r²SCAN gives the (100) surface of ZrTa2WC4 (I-4m2) (11.2 Å film) a density of states N(E) averaged over approximately E$_{F}$ ± 0.2 eV of 0.300 states/eV per atom.
r²SCAN predicts that the (11$\bar{2}$0) surface of trigonal IrRhCoCu (P3m1) (5.3 Å film) (remark: doubtful) has a work function φ of 4.59 eV.
r²SCAN predicts that the (100) surface of Zr3CP (Cmcm) (5.2 Å film) has an average nearest-neighbour interatomic distance of 2.320 Å, a z$_{max}$ − z$_{min}$ of the slab's atomic positions of 3.673 Å and a smallest interatomic separation of 2.229 Å.
PBEsol+SOC predicts that the (110) surface of tetragonal YNpSb$_{2}$ (P4/mmm) (6.1 Å film) has a density of states N(E) averaged over approximately E$_{F}$ ± 0.2 eV of 1.524 states/eV per atom, a highest spin magnetic moment among all atomic sites of 3.487 Bohr magnetons and a highest atom-resolved orbital moment m$_{L}$ in absolute value of 4.154 Bohr magnetons.
GGA-PBEsol predicts that the (11$\bar{2}$0) surface of trigonal PdAu$_{3}$In$_{3}$Sn$_{3}$ (P3m1) (6.7 Å film) has a density of states N(E) averaged over approximately E$_{F}$ ± 0.2 eV of 0.523 states/eV per atom.
r²SCAN+D4 predicts that a 2D sheet of monoclinic In$_{3}$GaSe$_{3}$S (Pm) (1 layer) (remark: doubtful) has a conduction band minimum below the vacuum level of 4.09 eV.
HSE gives a neutral Sr vacancy (site 2 of 2) in orthorhombic Sr$_{3}$GeSe$_{4}$ (Pmn2$_{1}$) (32-atom cell, from the pure elements) an energy of formation of 5.62 eV.
vdW-DF3-opt1 predicts that orthorhombic Ti$_{4}$Nb$_{4}$Mo$_{7}$Pb (Cmmm) (middle pair) has a density of states N(E) averaged over approximately E$_{F}$ ± 0.4 eV of 0.963 states/eV per atom.
rev-vdW-DF2 predicts that triclinic W$_{2}$SnTe$_{2}$S$_{2}$Se$_{2}$ (P1) has a mean Te–neighbor distance (3 nearest neighbors) of 2.877 Å.
HSE gives a neutral Sc-on-Ag antisite defect in cubic ScAgZn$_{2}$ (Fm$\bar{3}$m) (32-atom cell, from the pure elements) (remark: doubtful: it includes the strain energy of another functional's geometry) an energy of formation of 0.18 eV.
HSE predicts that the (001) surface of W4AlSe8 (F-43m) (5.1 Å film) has a density of states N(E) averaged over approximately E$_{F}$ ± 0.2 eV of 0.369 states/eV per atom.
HSE predicts that the (111) surface of cubic Rb$_{2}$ZrBr$_{6}$ (Fm$\bar{3}$m) (6.1 Å film) has a computed VBM–CBM gap of 4.11 eV.